Simulation summary

Cs3AmF8 (I4/mmm); r2SCAN shifted to the HSE06 gap; refractive index at 589 nm (across c): 1.64; refractive index at 589 nm (along c): 1.66